Simulation summary

hydroxylated (101) face of α-cristobalite SiO2 with 4.9 OH nm⁻² present as single silanols, band of the Si-O stretch of OH bonded to Si (mixed with the bend of OH bonded to Si; motion of the slab's own bonds; 6 modes per cell) at the reacting site before the step O-H* + SiMe3(NMe2) → O-SiMe3* + HNMe2, in-plane cell area of 1.6 nm² by rev-vdW-DF2 (remark: such values missed their lab check in r2SCAN+rVV10) -> harmonic wavenumber (intensity-weighted mean) 894 cm-1